- Mg2Y4MnCrB2 in I4/mmm: r²SCAN spin polarisation near the Fermi level -31.96 %, Voigt–Reuss–Hill shear modulus 48.46 GPa, Young's modulus E in the Hill approximation 116.8 GPa, largest atomic spin magnetic moment 3.233 Bohr magnetons, Poisson's ratio ν_H in the Hill approximation 0.205, longitudinal acoustic velocity (polycrystalline average) 5.724 km/s